Task: estimate the MACE-MPA-0 (machine-learned potential) result for a free-standing 2D crystal of ordered Sn₀.₅Ge₀.₅Se (under an in-plane biaxial strain of +1.2%).
Answer: energy relative to the unstrained cell 2.157 meV/atom and mean in-plane stress, positive in tension 0.617 N/m